According to RPBE, Pd2Al3 in P-3m1, No. 164 (Ni2Al3-type (D5₁₃), relaxed shear on (11-20) along [0001]) (remark: the indices depend on the axes' setting, which may be turned 180° about c from the usual one) has a Cauchy shear stress at 1.4% shear strain of 0.83 GPa, a Cauchy shear stress at 3.5% shear strain of 2.07 GPa, a Cauchy shear stress at 7% shear strain of 3.99 GPa, a Cauchy shear stress at 10.5% shear strain of 5.70 GPa, a Cauchy shear stress at 14% shear strain of 6.91 GPa and a Cauchy shear stress at 15.8% shear strain of 7.33 GPa.
According to PBEsol, nickel monoaluminide in Pm-3m, No. 221 (fully relaxed (112)[11-1] shear deformation) (remark: past the first instability in r2SCAN) has a Cauchy shear stress at 14% shear strain of 9.60 GPa, a Cauchy shear stress at 17.5% shear strain of 12.1 GPa, a Cauchy shear stress at 21% shear strain of 14.2 GPa, a Cauchy shear stress at 24.5% shear strain of 15.8 GPa, a Cauchy shear stress at 28% shear strain of 16.5 GPa and a Cauchy shear stress at 31.5% shear strain of 16.4 GPa.
According to r²SCAN, burnt lime in Fm-3m, No. 225 (fully relaxed (110)[1-10] shear deformation) (remark: past the first instability in r2SCAN) has a Cauchy shear stress at 14% shear strain of 9.88 GPa, a Cauchy shear stress at 17.5% shear strain of 11.2 GPa, a Cauchy shear stress at 21% shear strain of 12.0 GPa, a Cauchy shear stress at 24.5% shear strain of 12.3 GPa, a Cauchy shear stress at 28% shear strain of 12.2 GPa and a Cauchy shear stress at 31.5% shear strain of 12.0 GPa.
According to RPBE, cadmium(II) selenide in F-43m, No. 216 (fully relaxed (111)[1-10] shear deformation) has a Cauchy shear stress at 1.4% shear strain of 0.15 GPa, a Cauchy shear stress at 3.5% shear strain of 0.38 GPa, a Cauchy shear stress at 7% shear strain of 0.75 GPa, a Cauchy shear stress at 10.5% shear strain of 1.10 GPa, a Cauchy shear stress at 14% shear strain of 1.42 GPa and a Cauchy shear stress at 17.5% shear strain of 1.70 GPa.
According to PBEsol, ruthenium monosilicide in Pm-3m, No. 221 (sheared along [001] on (110) with all other stress components relaxed to a constant 2 GPa hydrostatic tension, stress and strain in excess of their hydrostatic values) (remark: past the first instability in r2SCAN) has a Cauchy shear stress at 35% shear strain of 16.3 GPa and a Cauchy shear stress at 38.5% shear strain of 16.1 GPa.
According to PBEsol, platinum dialuminide in Fm-3m, No. 225 (fluorite-type structure, at 8 GPa hydrostatic pressure, shear on (001) along [110] with other stresses relaxed, stress and strain relative to the pressurized state) has a Cauchy shear stress at 1.4% shear strain of 0.68 GPa, a Cauchy shear stress at 3.5% shear strain of 1.59 GPa and a Cauchy shear stress at 7% shear strain of 3.20 GPa.
According to PBEsol, Pt in Fm-3m (in shear on (110) along [1-10], other stresses relaxed) (remark: sensitive to the electronic smearing) has a Cauchy shear stress at 1.4% shear strain of 0.72 GPa and a Cauchy shear stress at 3.5% shear strain of 1.76 GPa.
At the PBEsol level, elemental ruthenium in Fm-3m, No. 225 (fully relaxed (001)[100] shear deformation) shows a Cauchy shear stress at 1.4% shear strain of 3.69 GPa and a Cauchy shear stress at 3.5% shear strain of 9.24 GPa.
According to RPBE, niobium(III) nitride in Fm-3m, No. 225 (fully relaxed (110)[001] shear deformation) (remark: in r2SCAN the structure is unstable, or nearly so, even before it's strained) has a Cauchy shear stress at 38.5% shear strain of 37.9 GPa, a Cauchy shear stress at 42% shear strain of 45.2 GPa, a Cauchy shear stress at 45.5% shear strain of 52.4 GPa, a Cauchy shear stress at 46.1% shear strain of 53.6 GPa, a Cauchy shear stress at 46.6% shear strain of 53.0 GPa and a Cauchy shear stress at 47.8% shear strain of 52.9 GPa.
At the r²SCAN level, a periodically ordered alloy containing 1 Zn_Ge per 16 Ge lattice sites in germanium in Fd-3m, No. 227 (neutral Ge15Zn supercell, space group F-43m, (111)[11-2] shear, all other stress components relaxed) shows a Cauchy shear stress at 21% shear strain of 5.14 GPa, a Cauchy shear stress at 24.5% shear strain of 5.49 GPa, a Cauchy shear stress at 28% shear strain of 5.67 GPa, a Cauchy shear stress at 31.5% shear strain of 5.70 GPa, a Cauchy shear stress at 35% shear strain of 5.72 GPa and a Cauchy shear stress at 38.5% shear strain of 5.59 GPa.
At the RPBE level, beryllium monoxide in P63mc, No. 186 (hexagonal wurtzite, shear plane (0001), shear direction [2-1-10], cell otherwise free to deform) shows a Cauchy shear stress at 1.4% shear strain of 1.86 GPa, a Cauchy shear stress at 3.5% shear strain of 4.63 GPa, a Cauchy shear stress at 7% shear strain of 9.08 GPa, a Cauchy shear stress at 10.5% shear strain of 13.2 GPa, a Cauchy shear stress at 14% shear strain of 16.8 GPa and a Cauchy shear stress at 17.5% shear strain of 19.8 GPa.
According to r²SCAN, aluminium arsenide in F-43m, No. 216 (fully relaxed (110)[1-10] shear deformation) has a Cauchy shear stress at 21% shear strain of 5.41 GPa, a Cauchy shear stress at 24.5% shear strain of 6.05 GPa, a Cauchy shear stress at 28% shear strain of 6.66 GPa, a Cauchy shear stress at 31.5% shear strain of 7.24 GPa, a Cauchy shear stress at 35% shear strain of 7.67 GPa and a Cauchy shear stress at 38.5% shear strain of 7.99 GPa.
At the r²SCAN level, CuBe in Pm-3m (in shear on (110) along [001], other stresses relaxed) (remark: past the first instability in r2SCAN) shows a Cauchy shear stress at 14% shear strain of 15.5 GPa, a Cauchy shear stress at 17.5% shear strain of 17.6 GPa, a Cauchy shear stress at 21% shear strain of 18.5 GPa, a Cauchy shear stress at 24.5% shear strain of 18.5 GPa and a Cauchy shear stress at 28% shear strain of 17.9 GPa.
According to r²SCAN, titanium diboride in P6/mmm, No. 191 (AlB2-type phase, under pure shear stress on (0001) along [2-1-10]) has a Cauchy shear stress at 1.4% shear strain of 3.72 GPa, a Cauchy shear stress at 3.5% shear strain of 9.23 GPa, a Cauchy shear stress at 7% shear strain of 18.0 GPa, a Cauchy shear stress at 10.5% shear strain of 26.0 GPa, a Cauchy shear stress at 14% shear strain of 32.7 GPa and a Cauchy shear stress at 17.5% shear strain of 38.3 GPa.
At the PBEsol level, MgF2 in P42/mnm (rutile-type structure, in shear on (010) along [001], other stresses relaxed) shows a Cauchy shear stress at 38.5% shear strain of 12.6 GPa, a Cauchy shear stress at 40.2% shear strain of 12.2 GPa and a Cauchy shear stress at 42% shear strain of 11.4 GPa.